Simulation summary

revTPSS gives ordered Cd0.4Zn0.6Te (space group I-4m2) a mean electron mass of 0.09 m_e.
TASK predicts that HgZnSSe (space group P3m1) (biaxial ε_∥ = -4.5%, (10-10) plane) has a mean electron mass of 0.14 m_e.
LAK predicts that Ta2Pb2BaO8 (space group R3m) has a mean electron mass of 1.03 m_e.
PBEsol predicts that Zn6HgCdTe8 (space group Cm) (-1.5% uniaxial strain parallel to [010]) has a mean electron mass of 0.06 m_e.
optPBE-vdW gives BaSrBi4O12 (space group C2/m) (+0.8% biaxial strain in the (001) plane) a mean electron mass of 0.42 m_e.
rSCAN gives ordered MgS0.6Se0.4 (space group Cm) a mean electron mass of 0.25 m_e.
HSE06+D3 gives S (space group C2/c) (P = 8 GPa) a mean electron mass of 0.59 m_e.
r2SCAN predicts that Zn4MgSe4Te (space group R3m) has a mean electron mass of 0.13 m_e.